| Compound | Symmetry | System | Method | Calculated band gap [eV] |
|---|---|---|---|---|
| manganese aluminum (MnAl) | Pm-3m | constrained to the MnPt lattice | DFT-PBEsol | 0.00 |